First-principles data

We ran r2SCAN on Hf on Ti's site at the top of the slip by 1/3[-12-10] on (10-10) in Ti (P63/mmc) (remark: this method probably overstates the magnetism) and found that its nearest-neighbor distance of Hf on the site nearest the fault plane is 2.753 Å and its nearest-neighbor distance of Hf far from the fault is 2.916 Å.